Calculated properties

lead diffusion along the Σ11 (113)[11̄0] symmetric tilt grain boundary in face-centered cubic rhodium
functional: DFT-r2SCAN
remark: this method missed its lab check
relative stability of substitutional Pb (energy above the lowest-energy Pb state there): 0.00 eV
energy of the Pb_Rh–v_Rh pair above the most favourable Pb configuration there: 0.65 eV